Computed values

When initially bare NiAl(110), after adsorbing 1.1 O per nm² (0.92 nm² cell) is calculated with r²SCAN+rVV10 (remark: from a provisional projection), the mean O-Ni ICOHP (added O bonded to 2 Al and 1 Ni) is -1.83 eV, the mean O-Ni bond order ICOBI (added O bonded to 2 Al and 1 Ni) is 0.25, the mean O-Al ICOHP (added O bonded to 2 Al and 1 Ni) is -5.95 eV and the mean O-Al bond order ICOBI (added O bonded to 2 Al and 1 Ni) is 0.60.